Within PBEsol on r2SCAN geometries, Sb diffusion by exchange with a vacancy in TaC (space group Fm-3m, #225) (replacing carbon, with a carbon-site vacancy as its partner) (remark: the same calculation in r2SCAN missed its lab check; may not be converged with the cell's size) is found to have an extrinsic diffusion activation energy (fixed vacancy concentration) of 3.43 eV.

Ni diffusion by exchange with a vacancy in ScAl (space group Pm-3m, #221) (replacing aluminum, with an aluminum-site vacancy as its partner) was studied in PBEsol on r2SCAN geometries (remark: the same calculation in r2SCAN missed its lab check; the whole cell distorts, so it may depend on the cell's size), where its extrinsic diffusion activation energy (fixed vacancy concentration) equals 2.14 eV.